Simulation summary

Within rev-vdW-DF2, CH2C(CH2)N/Cu(111) is found to have a shortest bond from adsorbate C to surface Cu of 2.06 Å, a shortest bond from adsorbate N to surface Cu of 1.92 Å, a longest C-H bond length within the adsorbate of 1.10 Å, a longest C-C bond length within the adsorbate of 1.47 Å and a C-N bond length within the adsorbate of 1.36 Å. Within transition-state theory on HSE06-D3(BJ)//r2SCAN+rVV10, the reaction Si-H* + Ru(tmm)(CO)3 → Si-Ru(CO)3(tmm·H)* (Ru(tmm)(CO)3 = tricarbonyl(trimethylenemethane)ruthenium) on Si0.5Ge0.5(100)-(2×1):H (1 H per dimer atom) (surface cell area 1.22 nm², p = 10 Pa) (remark: r2SCAN+rVV10 missed its lab check on sticking probabilities; from a constrained structure, not a true saddle; one random arrangement of the alloy; with estimated vibrations) is found to have a log10 of the rate constant of the reaction from the adsorbed state in s⁻¹ (250 °C) of -4.9. monoclinic (P21/c) Hf0.5Zr0.5O2 with Ca on 3.12% of the cation sites and compensating vacancies on 1.56% of the O sites (clamped to the polar phase's (001) plane at -1% biaxial strain, in its own lowest orientation, one quasi-random Zr16Hf15CaO63 cell) was studied in r2SCAN+rVV10 (remark: not checked against measurements), where its energy relative to the polar Pca21 film equals -22.7 meV per formula unit. dissociative electron attachment to gas-phase Cu(O2CH) giving O2CH⁻ and Cu was studied in CCSD(T)//ωB97X-D3(BJ) (remark: not checked against measurements), where its thermochemical threshold energy at 0 K equals 0.28 eV.